With PBEsol on HSE06 geometries, we obtain for a nitrogen interstitial in m-zirconium(IV) oxide (charge 0, spin 1/2, about C1 symmetry, nucleus: Zr with 7 O at 2.08 to 2.32 Å and 1 N at 2.22 Å, 2.22 Å from the atom with the most spin) (remark: this charge is never the stable one; the isotropic part lacks core polarization) a ⁹¹Zr dipolar hyperfine term T (A∥ = a_iso + 2T) of -0.15 MHz.
Calculations on the (010) surface of polar orthorhombic (Pca21) HfO2 (polar axis c, with water at a chemical potential of -1.0 eV from a free molecule's energy at 0 K, lowest termination found) with r²SCAN+rVV10 (remark: this method missed its lab check) yield a surface energy of 1.08 J/m².
Calculations on a phosphorus interstitial in α-trisilicon tetranitride (at the chemical-potential limit giving the lowest formation energy, Δμ(P) = 0 eV (elemental reference)) with r²SCAN with HSE06 band edges (remark: a lower state may be missing; not checked against measurements) yield a formation energy E_f of the defect with charge +2 for a Fermi level at the top of the valence band of 0.81 eV, a formation energy E_f of the defect with charge +1 for a Fermi level at the top of the valence band of 2.81 eV, a formation energy E_f of the defect with charge 0 for a Fermi level at the top of the valence band of 5.35 eV, a formation energy E_f of the defect with charge -1 for a Fermi level at the top of the valence band of 8.87 eV, a formation energy E_f of the defect with charge -2 for a Fermi level at the top of the valence band of 13.81 eV and a formation energy E_f of the defect with charge -3 for a Fermi level at the top of the valence band of 18.74 eV.
Calculations on vacancy-assisted diffusion of substitutional tungsten on gold sites in gold (No. 225) (path: the lowest for long-range travel) with r2SCAN (remark: the same calculation in PBEsol missed its lab check) yield a lowest eigenvalue of the saddle-point elastic dipole tensor relative to the orientation-averaged ground state (positive for lattice expansion) of 1.6 eV, an intermediate principal value of the saddle-point elastic dipole tensor relative to the orientation-averaged ground state (positive = expansive) of 2.6 eV and a maximum eigenvalue of the elastic dipole difference P_saddle − ⟨Pgs⟩, with ⟨ ⟩ the average over orientations (positive = expansive) of 9.0 eV.
With ωB97M(2)//PBE0-D3(BJ), we obtain for the gas-phase reaction V(NHtBu)4 → V(NH2)(NHtBu)3 + Me2C=CH2 (remark: not checked against measurements) a ΔH‡_298K for a single step of 289.2 kJ/mol.
Calculations on I* on Ru(0001) with 5.9 pre-adsorbed I* per nm² (lateral cell area: 1.02 nm²) with RPBE//rev-vdW-DF2 (remark: the same calculation in rev-vdW-DF2 missed its lab check on clean surfaces) yield a surface binding energy of the adsorbate, Eb (negative if bound) of -1.71 eV and a ΔE_ads relative to the clean surface (positive = weaker adsorption) of 1.26 eV.
With r²SCAN+rVV10 with PBEsol's Born charges and ε∞, we obtain for a rutile cell of 16 TiO2 formula units with 1 Ti replaced with Mg and 2 H inserted interstitially (lowest arrangement found, stress-free, space group P-1, the ideal rutile cell's axes a ≤ b, single domain at 0 K and fixed strain) (remark: this method missed its lab check; the rutile cell can't hold a distortion that may lower it; functionals disagree over twofold along one direction; functionals disagree on whether it's polar; undoped rutile TiO2 comes out much too soft) a minimum principal static relative permittivity of 108, a middle eigenvalue of ε_static of 139 and a maximum static dielectric eigenvalue ε_max of 334.
Calculations on a rearranged model of amorphous InGaZnO4 with OH termination in which chlorine replaces 6.9 OH groups per square nanometer (A = 1.16 nm² per surface cell) with r²SCAN+rVV10 (remark: a rebuilt layer, which a real surface needn't reach; one patch of a glass that a learned potential made) yield an avg. Bader partial charge prior to modification, surface Ga binding 1 added Cl of 1.95 e, a mean Bader charge of surface Ga bonded to 1 added Cl, after modification of 1.88 e, an initial mean bond distance to back-bonded O neighbors, intact bonds, for surface Ga that takes up 1 added Cl of 1.885 Å and a ⟨d(Ga–O)⟩ of the intact back bonds after modification for surface Ga bonded to 1 of the added Cl atoms of 1.865 Å.